First-principles data

When the SiF/WSi2(112) adsorption system (tetragonal phase, Si-terminated, 16.9 Si/nm² preadsorbed) (surface cell area 1.24 nm²) is calculated with rev-vdW-DF2 (remark: the surface itself rearranges; the layer rearranges into a lower form than its reference), the shortest Si(adsorbate)–Si(surface) bond length is 2.31 Å and the d(F–Si) in the adsorbate is 1.63 Å.